DFT results

When substitutional Ge on the Si site in low quartz (silica) (charge -1, spin 1/2, about C1 symmetry, nucleus: Ge with 4 O at 1.80 to 1.92 Å, part of the defect and with the most spin) is calculated with PBEsol on HSE06 geometries (remark: a lower, rearranged state exists), the quadrupole coupling eQVzz/h of ⁷³Ge is 26.7 MHz and the net spin on the atom (in its Voronoi cell) is 0.414 electrons.

When an O atom (neighbours Ga at 1.86 Å (which has 5 O), Ga at 1.88 Å (5 O), Zn at 1.89 Å (4 O); 2.9 Å from the defect) at an O vacancy holding one H (charge -1; as H on metal; the missing O was bonded to 1 In, 2 Ga and 1 Zn; nearest metals Zn at 1.8 Å, Ga at 2.2 Å, Ga at 2.4 Å, In at 2.5 Å and Ga at 2.9 Å) in non-crystalline InGaZnO₄ is calculated with LAK on r2SCAN geometries (remark: such values missed their lab check; a learned potential made the glass; it may ionize in a larger cell; metals trap two of the electrons, and in HSE06 such forms are almost never as stable as charge +1; includes a lasting rearrangement of the glass), the quadrupole coupling C_Q of ¹⁷O is 3.70 MHz and the field-gradient asymmetry η is 0.30.